Q: What does PBEsol give for ordered Al0.5In0.25Ga0.25Sb in P-42m?
A: The me* is 0.12 m_e.

Q: What does r²SCAN+D3(BJ)-ATM+SOC give for a neutral W monovacancy (site 2 of 7) in TaW7N8 in Pm (relative to the pure elements, supercell of 32 atoms) (remark: doubtful: it includes the strain energy of another functional's geometry)?
A: The E_form is -2.64 eV.